Calculated properties

## In4Al4PAs7 (R3m), neutral As vacancy (site 5 of 7), 48-atom cell
HSE results
remark: doubtful
total magnetic moment per cell: 0.500 μ_B
maximum spin magnetic moment on a single atom: 0.075 μ_B

## ZrTiTe3 (P-1), Se dopant on a Te site (4-fold site), substituted fraction x = 1/18
HSE results
near-Fermi-level density of states (DOS, window half-width ≈ 0.4 eV): 0.326 states/eV per atom

## Y4ZnAl3 (P4/mmm)
r²SCAN results
cell volume per atom: 23.2 A^3/atom

## Hf2TiNbSi8 (C222), neutral Si-site vacancy (next to 2 Hf, 9 Si and 3 Ti), 36-site supercell
HSE results
near-Fermi-level density of states (DOS, window half-width ≈ 0.4 eV): 0.283 states/eV per atom